Simulation summary

trigonal Sn3Pb2Si3 [P3m1] (ε_biax = +1% in the (10-10) plane) was studied in r2SCAN meta-GGA (remark: doubtful: differences from other cells or methods may come from unequal k-meshes, smearings or other settings), where its min. optical phonon freq. at Γ (imag. as negative) equals 31.65 cm-1.

Within SevenNet-l3i5 (machine-learned potential), Cs5HBr4 [C2/m] is found to have a shear modulus (VRH average) of 6.39 GPa, a Hill-averaged Young's modulus of 16.13 GPa, a maximum phonon frequency at Γ (simulation cell) of 530.1 cm-1, a VRH Poisson's ratio of 0.263, a vL (polycrystal) of 2.406 km/s and a S-wave velocity of the polycrystalline material of 1.364 km/s.

Within DFT (PBEsol), tetragonal SrCu2O4 [I41/a] is found to have a compression modulus of 119 GPa.

Within PET-OMat-S (machine-learned potential), rhombohedral BePb3S2Te2 [R3m] is found to have a formation energy of -0.3 eV per atom.

Within HSE06 hybrid DFT, CdZrCu4 [F-43m] is found to have a compression modulus of 125 GPa.

Within r2SCAN meta-GGA, orthorhombic Cu2HgSnSe2Te2 [Fmm2] is found to have an a-axis lattice constant of 8.580 angstrom, a b of 8.600 angstrom, a unit cell dimension c of 11.90 angstrom, a density of 6.500 g cm⁻³ and a mean NN distance of 2.533 angstrom.

Within r2SCAN meta-GGA, MgCd2ZnS4 [P3m1] (remark: without LO-TO splitting) is found to have a maximum zone-center phonon frequency (no LO-TO splitting) of 374 cm-1.

Within DFT (PBEsol), orthorhombic HfGaSi [Imma] (remark: without LO-TO splitting) is found to have a maximum zone-center phonon frequency (no LO-TO splitting) of 386 cm-1.

Within r2SCAN meta-GGA, Mg2ZrN2 [P-3m1] (-1% uniaxial strain along [0001]) is found to have a N(E) within ~0.2 eV of EF of 0.227 states/eV per atom, a strain energy of 0.990 meV atom⁻¹ and a uniaxial stress (+ tensile, − compressive) of -2.313 GPa.

Zr3TeSe2 [R32] was studied in r2SCAN meta-GGA, where its volume equals 22 Å³/atom.

Within HSEsol+SOC, tetragonal IrO2 (iridium(IV) oxide) [P42/mnm] (under uniaxial strain of +3% in the [001] direction, other dimensions fixed) is found to have a computed band gap Eg of 0.0 eV. In experiments on unstrained IrO2 (rutile, P42/mnm), the band gap is 0 eV (metallic, no gap).

Within HSE06 hybrid DFT, CaCu2Si2N [I4/mmm] is found to have a volume of 15 Å³/atom.